Calculated properties

A neutral missing Al atom (v_Al) (site 1 of 4) in Ga3Al4As7 (Cm, monoclinic) (28-atom simulation cell) was studied in PBEsol (remark: doubtful), where its net magnetic moment of the simulation cell (spin only) equals 0.261 μ_B and its largest on-site spin moment equals 0.049 μ_B. Se-site Bi (Bi_Se) in Cs2SeF2Cl4 (I4/mmm, tetragonal) (substituted fraction x = 1/4) was studied in TASK, where its net magnetic moment of the simulation cell (spin only) equals 1.006 μ_B and its largest on-site spin moment equals 0.165 μ_B. Within r2SCAN, Zn-site Ga (Ga_Zn) in ZnInPS (R3m, rhombohedral) (substituted fraction x = 1/7) is found to have a net magnetic moment of the simulation cell (spin only) of 0.926 μ_B and a largest on-site spin moment of 0.228 μ_B. Within r2SCAN+rVV10, Ge-site In (In_Ge) (site 1 of 2) in LaGe2TaO8 (I-4, tetragonal) (substituted fraction x = 1/4) is found to have a net magnetic moment of the simulation cell (spin only) of 1 μ_B and a largest on-site spin moment of 0.576 μ_B. Within r2SCAN, O-site N (N_O) (4-fold site) in BaCaCuBiO5 (P4mm, tetragonal) (substituted fraction x = 1/20) (remark: doubtful) is found to have a net magnetic moment of the simulation cell (spin only) of 0.655 μ_B and a largest on-site spin moment of 0.121 μ_B. Within PBEsol, a neutral missing Ga atom (v_Ga) (next to 4 Sb) in Ga7P3As2Sb2 (Cm, monoclinic) (42-atom simulation cell) (remark: doubtful) is found to have a net magnetic moment of the simulation cell (spin only) of 0.165 μ_B and a largest on-site spin moment of 0.029 μ_B. Neutral antisite Mn on the Sb sublattice (Mn_Sb) in LiMnSb (P4/nmm, tetragonal) (24-atom simulation cell) was studied in r2SCAN (remark: doubtful: the moment doesn't fit the electron count, so bands are partly filled on this k-mesh), where its net magnetic moment of the simulation cell (spin only) equals 4.222 μ_B and its largest on-site spin moment equals 4.352 μ_B. S-site Cl (Cl_S) in LaSO (Cmce, orthorhombic) (Cl doping level: 12.5%) was studied in vdW-DF-cx (remark: doubtful), where its net magnetic moment of the simulation cell (spin only) equals 0.116 μ_B and its largest on-site spin moment equals 0.063 μ_B. Within r2SCAN+D3(BJ), Mo-site Rh (Rh_Mo) in 3R-molybdenum(IV) sulfide (R3m, rhombohedral) (Rh doping level: 7.69%) is found to have a net magnetic moment of the simulation cell (spin only) of 3 μ_B and a largest on-site spin moment of 0.601 μ_B. Ge-site Sb (Sb_Ge) in Co4Ga3Ge (R3, rhombohedral) (substituted fraction x = 1/4) was studied in r2SCAN (remark: doubtful: two programs disagree under PBEsol), where its net magnetic moment of the simulation cell (spin only) equals 12.96 μ_B. O-site N (N_O) (site 3 of 6) in Sc2ZnVO6 (P1, triclinic) (substituted fraction x = 1/18) was studied in vdW-DF-C09, where its net magnetic moment of the simulation cell (spin only) equals 2 μ_B and its largest on-site spin moment equals 0.888 μ_B. Within r2SCAN+D3(BJ)-ATM, W-site Mo (Mo_W) in SrWF5 (C2/c, monoclinic) (substituted fraction x = 1/4) is found to have a net magnetic moment of the simulation cell (spin only) of 12 μ_B and a largest on-site spin moment of 1.942 μ_B.